Simulation summary

Calculations on triclinic Au2Cl13 [#2] with HSE06 yield a magnitude of the largest Cl magnetic moment within atomic spheres of 0.14 Bohr magnetons.
Calculations on triclinic Cl8H2HfK [#2] with HSE06 yield a magnitude of the largest Cl magnetic moment within atomic spheres of 0.39 Bohr magnetons.
Calculations on orthorhombic Fr2LiMnO4 [#36] with HSE06 yield a magnitude of the largest Mn magnetic moment within atomic spheres of 1.57 Bohr magnetons.
With HSE06, we obtain for Ba2Be2UO6 [R-3m] a magnitude of the largest U magnetic moment within atomic spheres of 1.67 Bohr magnetons.